Simulation summary

We ran r²SCAN on B diffusion along the Σ5 (001) twist GB in fcc Ir (remark: this method missed its lab check; may depend on the cell's width) and found that its B_i migration barrier, [310] direction is 1.71 eV.

When diffusion of B along the Σ3 (112) symmetric tilt grain boundary with a [1-10] tilt axis in bcc W is calculated with RPBE (remark: the same calculation in r2SCAN missed its lab check), the B_i migration barrier, [1-10] direction is 2.33 eV and the B_i migration barrier, [11-1] direction is 2.67 eV.